DFT results

Bi2TiTeO8 in P-1 | r2SCAN | D_calc: 7.77 g/cc | signed distance to the hull of all other phases (positive above): -3 meV atom⁻¹ | atomisation energy per atom: 4.64 eV/atom
Ti2In2N in P-3m1 | r2SCAN | cell volume per atom: 16 Å^3/atom
Rh2Pd2HgGa3 in P4/mmm | r2SCAN | enthalpy of formation: -0.6 eV/atom
TaNbWOs in F-43m, (110) surface | r2SCAN | surface energy: 3.1 J/m²
NbAs2 in C2/m | r2SCAN | compression modulus: 135 GPa
Y5Si4 in Pnma | LDA | shear elastic modulus: 45 GPa | Young modulus: 114 GPa
epsilon-FeSi, (210) face | r2SCAN | vacuum work function: 4.7 eV
La2Ta2C3 in C2/m | r2SCAN | D_calc: 9.91 g/cc | atomisation energy per atom: 7.09 eV/atom | electronic DOS g(E_F): 0.393 per eV per atom
In4Ga2O9 in Cmcm | HSE06 | theoretical direct gap E_g^dir: 3.02 eV | theoretical band gap in the presence of spin-orbit coupling: 2.94 eV
Rb3Mg4Au3Sb2O12 in C2/m | r2SCAN | D_calc: 7.04 g/cc | signed distance to the hull of all other phases (positive above): 87 meV atom⁻¹ | atomisation energy per atom: 4.22 eV/atom
Ba3O2(SO4) in Cmc21 | r2SCAN | enthalpy of formation: -2.5 eV/atom
CaOsO3 in Pnma, (110) surface | r2SCAN | surface energy: 1.4 J/m²